Computed values

Crystal, System, Method, Remark, Absolute value of the vacuum-level discontinuity across the film [eV]
a free-standing (100) film of 12 cation layers cut from tetragonal (P42/nmc) Hf0.5Zr0.5O2, "indexed on a 3.6 × 3.6 × 5.2 Å cell, Hf and Zr in alternate planes, bare", r²SCAN+rVV10, not checked against measurements, 0.01